DFT results

- reaction Ru(cymene)(tmm)* → Ru(cyclo[C(C(CH3)2)CHCHC(CH3)CHCH])(tmm)* + H* on Ru(0001), cymene: p-cymene, tmm: trimethylenemethane: RPBE//rev-vdW-DF2 TS energy vs. gas-phase reactant 1.41 eV
- SiF4* → SiF3* + F* on Si-terminated tetragonal MoSi2(112) with 14.5 F/nm² preadsorbed, lateral cell area: 1.24 nm²: r2SCAN+rVV10//rev-vdW-DF2 (remark: the same calculation in rev-vdW-DF2 missed its lab check on clean surfaces' barriers; the layer has a lower arrangement that the search missed; the surface itself rearranges; counts from the reactant's rearranged layer; the top may be too high, as its layer is in a higher form than the reactant's; may include a further rebuilding of the surface; only an estimate, as no saddle converged) TS energy vs. gas-phase reactant 2.71 eV, ΔE_TS relative to the clean surface (gas-phase reference for both) 2.06 eV
- the reaction RhCp(CO)2* → Rh(CO)2* + (Cp)* on Rh(111) precovered with 1.3 (Cp) per nm², 1.57 nm² cell: optB88-vdW//rev-vdW-DF2 (remark: the same calculation in rev-vdW-DF2 missed its lab check on clean surfaces' barriers; DFT didn't follow the whole path) TS energy vs. gas-phase reactant -2.76 eV
- MoOCl4(ads) → MoOCl3(ads) + Cl(ads) on Mo(110) at a Cl precoverage of 8.0 nm⁻², lateral cell area: 1.12 nm²: RPBE//rev-vdW-DF2 (remark: the layer rearranges into a higher form than its reference, and a lower one may exist; any barrier to entering the layer is left out; only an estimate, as no saddle converged; the top lies below the separated reactants or products) TS energy vs. gas-phase reactant -0.09 eV
- the reaction SiCl3CH3* → SiCl2CH3* + Cl* on Si-terminated TaSi2(10-12): RPBE//rev-vdW-DF2 TS energy vs. gas-phase reactant 1.10 eV
- SiCl3N(C(CH3)(NCH(CH3)2))(CH(CH3)2)* → SiCl2N(C(CH3)(NCH(CH3)2))(CH(CH3)2)* + Cl* on the Ni/Si-terminated NiSi(111) surface: optB88-vdW//rev-vdW-DF2 (remark: the same calculation in rev-vdW-DF2 missed its lab check) TS energy vs. gas-phase reactant -0.63 eV
- the reaction SiH3I* → SiH3* + I* on Si-terminated CoSi2(111): RPBE//rev-vdW-DF2 TS energy vs. gas-phase reactant 0.90 eV
- F loss from SiF2* to give SiF* and F* on the Si-terminated (111) facet of C54-type TiSi2 already carrying 17.6 Si adatoms per nm², lateral cell area: 1.36 nm²: r2SCAN+rVV10//rev-vdW-DF2 (remark: the same calculation in rev-vdW-DF2 missed its lab check on clean surfaces' barriers; the layer has a lower arrangement that the search missed; the barrier may be far too high, as the path may not begin at the reactant's lowest pose; the surface itself rearranges; the layer rearranges into a lower form than its reference; the search may have missed a lower arrangement of the layer) TS energy vs. gas-phase reactant -1.30 eV, ΔE_TS relative to the clean surface (gas-phase reference for both) -0.31 eV
- the reaction SiI3N(C(CH3)(NCH(CH3)2))(CH(CH3)2)* → SiI2N(C(CH3)(NCH(CH3)2))(CH(CH3)2)* + I* on Co/Si-terminated CoSi(100): r2SCAN+rVV10//rev-vdW-DF2 (remark: the same calculation in rev-vdW-DF2 missed its lab check; only an estimate, as no saddle converged; the slab's lower magnetic state isn't used) TS energy vs. gas-phase reactant -2.63 eV
- reaction Cu(acac)2* → Cu(CH3C(O)CHC(CH2)O)(acac)* + H* on Al-terminated θ-CuAl2(001) precovered with 21.9 Cu per nm², 1.83 nm² cell, acac: acetylacetonate: r2SCAN+rVV10//rev-vdW-DF2 (remark: the same calculation in rev-vdW-DF2 missed its lab check on clean surfaces' barriers; counts from the reactant's rearranged layer; the top may be too high, as its layer is in a higher form than the reactant's; the layer is metastable) TS energy vs. gas-phase reactant -3.41 eV
- Al–ligand bond scission on Al-terminated Al3Ti(110) (Al(CH3CH(CH2)CH3)I2* → AlI2* + CH3CH(CH2)CH3*): r2SCAN+rVV10//rev-vdW-DF2 (remark: the same calculation in rev-vdW-DF2 missed its lab check) TS energy vs. gas-phase reactant -1.81 eV
- the reaction Co(iPr-amd)2* → Co(CH3CH(CH2)NC(CH3)NCH(CH3)CH3)(iPr-amd)* + H* on Al/Co-terminated CoAl(110), iPr-amd: N,N'-diisopropylacetamidinate: optB88-vdW//rev-vdW-DF2 (remark: the same calculation in rev-vdW-DF2 missed its lab check) TS energy vs. gas-phase reactant -2.18 eV
- the reaction N2H4* → 2 NH2* on Ir(111) precovered with 1.2 (MeCp) per nm², 1.61 nm² cell: optB88-vdW//rev-vdW-DF2 (remark: the same calculation in rev-vdW-DF2 missed its lab check on clean surfaces' barriers; any barrier to entering the layer is left out) TS energy vs. gas-phase reactant -1.11 eV
- the reaction CH3CHNCH3* → CH3CNCH3* + H* on Cu(111): RPBE//rev-vdW-DF2 TS energy vs. gas-phase reactant 1.35 eV
- SiH3CH3_ad → SiH2CH3_ad + H_ad on IrSi (011) (Si-terminated, axes b < a < c): RPBE//rev-vdW-DF2 (remark: the saddle has no imaginary mode on a rigid slab; it probably has a faster way to split; the saddle is mainly another motion than the bond's breaking) TS energy vs. gas-phase reactant 0.24 eV
- the reaction Al(C2H5)2(EtCp)* → Al(C2H5)2* + (EtCp)* on Al/Ni-terminated NiAl(110): optB88-vdW//rev-vdW-DF2 (remark: the same calculation in rev-vdW-DF2 missed its lab check; only an estimate, as no saddle converged) TS energy vs. gas-phase reactant -1.00 eV
- surface reaction Al(CH3)Br2_ads → AlBr2_ads + CH3_ads over W(110): r2SCAN+rVV10//rev-vdW-DF2 (remark: the same calculation in rev-vdW-DF2 missed its lab check; only an estimate, as no saddle converged; a reactant or product has no intact minimum) TS energy vs. gas-phase reactant -0.84 eV
- release of N,N'-dimethylacetamidinate from adsorbed Al(Me-amd)I2 as Me-amd*, leaving AlI2*, on Al/Sc-terminated Al3Sc(111), Me-amd: N,N'-dimethylacetamidinate: optB88-vdW//rev-vdW-DF2 (remark: the same calculation in rev-vdW-DF2 missed its lab check; DFT didn't follow the whole path) TS energy vs. gas-phase reactant -1.24 eV